Simulation summary

Formula & Space group & Method & Remark & Formation energy [eV per atom] \\
\hline
Al$_{2}$CoMn$_{2}$Fe & I4/mmm, tetragonal & MS-PBEl & doubtful: it includes the strain energy of another functional's geometry & -0.20 \\
InSb3SeTe5 & R3m & HSE06+D3(BJ) & doubtful: it includes the strain energy of another functional's geometry & -0.20 \\
Pd$_{6}$NbSb & P4/mmm, tetragonal & HSE & doubtful: it includes the strain energy of another functional's geometry & -0.52 \\
FeCrB$_{2}$ & Amm2, orthorhombic & RPA@PBEsol & doubtful: it includes the strain energy of another functional's geometry & -0.38 \\
Al$_{2}$Cu$_{2}$NiIrMo$_{2}$ & P$\bar{4}$m2, tetragonal & r²SCAN+rVV10 & doubtful: it includes the strain energy of another functional's geometry & -0.11 \\
AlGa$_{2}$BAs$_{4}$ & R3m, rhombohedral & AM05 & doubtful: it includes the strain energy of another functional's geometry & -0.12 \\
Hf2TiAlC4 & Pmmm & AM05 & - & -0.46 \\
VNaI$_{3}$ & P6$_{3}$/mmc, hexagonal & MACE-MPA-0 (machine-learned potential) & not the ground state & -0.78 \\